{"compound": "Rb2Ag2ZrSe4", "space_group": "C222", "system": "at 4 GPa", "method": "DFT-HSE06", "onset of strong absorption (10 per μm) [eV]": 3.442, "reflectance at 589 nm [%]": 17.86, "refractive index at 589 nm": 2.464, "extinction coefficient at 589 nm": 0.000, "refractive index at 193 nm": 1.901, "extinction coefficient at 193 nm": 1.154}
{"compound": "Bi2GeO5", "space_group": "Cmc21", "method": "mBJ", "onset of strong absorption (10 per μm) [eV]": 5.008, "reflectance at 589 nm [%]": 12.53, "refractive index at 589 nm": 2.096, "extinction coefficient at 589 nm": 0.000, "refractive index at 193 nm": 2.458, "extinction coefficient at 193 nm": 1.150}
{"compound": "InSbSeTe2", "space_group": "R3m", "method": "HSE06+D3(BJ)", "onset of strong absorption (10 per μm) [eV]": 1.485, "reflectance at 589 nm [%]": 47.28, "refractive index at 589 nm": 3.986, "extinction coefficient at 589 nm": 2.320, "refractive index at 193 nm": 1.130, "extinction coefficient at 193 nm": 1.611}
{"compound": "SiH4 (silane)", "space_group": "C2/c", "system": "at 6 GPa", "method": "rev-vdW-DF2", "onset of strong absorption (10 per μm) [eV]": 5.852, "reflectance at 589 nm [%]": 11.48, "refractive index at 589 nm": 2.025, "extinction coefficient at 589 nm": 0.000, "refractive index at 193 nm": 3.469, "extinction coefficient at 193 nm": 0.949}
{"compound": "AgC4N3", "space_group": "Ima2", "method": "HSE06+D3(BJ)", "onset of strong absorption (10 per μm) [eV]": 4.860, "reflectance at 589 nm [%]": 9.741, "refractive index at 589 nm": 1.907, "extinction coefficient at 589 nm": 0.000, "refractive index at 193 nm": 1.621, "extinction coefficient at 193 nm": 1.571}
{"compound": "CsNa2Au3Sb2", "space_group": "R-3m", "method": "HSE12", "onset of strong absorption (10 per μm) [eV]": 1.679, "reflectance at 589 nm [%]": 43.40, "refractive index at 589 nm": 4.305, "extinction coefficient at 589 nm": 1.510, "refractive index at 193 nm": 1.170, "extinction coefficient at 193 nm": 1.437}
{"compound": "CO2", "space_group": "R-3m", "method": "r²SCAN+D3(BJ)", "onset of strong absorption (10 per μm) [eV]": 8.470, "reflectance at 589 nm [%]": 4.689, "refractive index at 589 nm": 1.553, "extinction coefficient at 589 nm": 0.000, "refractive index at 193 nm": 1.779, "extinction coefficient at 193 nm": 0.000, "lab value": "CO2 (cubic): refractive index 1.4 (at 589 nm, solid CO2)"}
{"compound": "BaSc2Te4O12", "space_group": "P-1", "system": "-2.4% uniaxial strain along [100]", "method": "DFT-PBEsol", "onset of strong absorption (10 per μm) [eV]": 3.702, "reflectance at 589 nm [%]": 14.75, "refractive index at 589 nm": 2.247, "extinction coefficient at 589 nm": 0.000, "refractive index at 193 nm": 1.972, "extinction coefficient at 193 nm": 1.384}
{"compound": "KNiO6I", "space_group": "P312", "method": "DFT-PBEsol", "onset of strong absorption (10 per μm) [eV]": 1.529, "refractive index at 589 nm": 2.544, "extinction coefficient at 193 nm": 0.164}
{"compound": "InNbF8", "space_group": "Amm2", "method": "TASK", "onset of strong absorption (10 per μm) [eV]": 6.398, "reflectance at 589 nm [%]": 4.570, "refractive index at 589 nm": 1.544, "extinction coefficient at 589 nm": 0.000, "refractive index at 193 nm": 1.928, "extinction coefficient at 193 nm": 0.159}
{"compound": "Li2TlAsS4", "space_group": "I-42m", "system": "+1.5% biaxial strain in the (100) plane", "method": "DFT-PBEsol", "onset of strong absorption (10 per μm) [eV]": 2.624, "reflectance at 589 nm [%]": 25.39, "refractive index at 589 nm": 3.009, "extinction coefficient at 589 nm": 0.241, "refractive index at 193 nm": 1.683, "extinction coefficient at 193 nm": 2.030}
{"compound": "MgZnBiSbN4", "space_group": "Pc", "method": "DFT-PBEsol", "onset of strong absorption (10 per μm) [eV]": 1.622, "reflectance at 589 nm [%]": 30.97, "refractive index at 589 nm": 2.693, "extinction coefficient at 589 nm": 1.402, "refractive index at 193 nm": 2.080, "extinction coefficient at 193 nm": 1.667}
{"compound": "ZnSiO3 (zinc metasilicate)", "space_group": "Pnma", "method": "r²SCAN+D3(BJ)", "onset of strong absorption (10 per μm) [eV]": 6.280, "reflectance at 589 nm [%]": 9.706, "refractive index at 589 nm": 1.905, "extinction coefficient at 589 nm": 0.000, "refractive index at 193 nm": 2.224, "extinction coefficient at 193 nm": 0.172, "lab value": "ZnSiO3 (amorphous): refractive index 1.65 (at 589 nm)"}
{"compound": "Li8SnGeO8", "space_group": "Amm2", "system": "+4.5% shear strain between [010] and [001]", "method": "GW (G0W0@r²SCAN)", "onset of strong absorption (10 per μm) [eV]": 6.361, "reflectance at 589 nm [%]": 5.955, "refractive index at 589 nm": 1.646, "extinction coefficient at 589 nm": 0.000, "refractive index at 193 nm": 1.994, "extinction coefficient at 193 nm": 0.171}
{"compound": "γ-tellurium dioxide", "system": "-1% uniaxial strain along [001]", "method": "SG4", "onset of strong absorption (10 per μm) [eV]": 3.290, "reflectance at 589 nm [%]": 19.88, "refractive index at 589 nm": 2.609, "extinction coefficient at 589 nm": 0.000, "refractive index at 193 nm": 2.010, "extinction coefficient at 193 nm": 1.688, "lab value": "unstrained TeO2 (P41212): refractive index 2.26 (at 633 nm)"}
{"compound": "SrGe2Br6", "space_group": "C2/m", "method": "rev-vdW-DF2", "onset of strong absorption (10 per μm) [eV]": 3.308, "reflectance at 589 nm [%]": 19.38, "refractive index at 589 nm": 2.573, "extinction coefficient at 589 nm": 0.000, "refractive index at 193 nm": 1.128, "extinction coefficient at 193 nm": 1.020}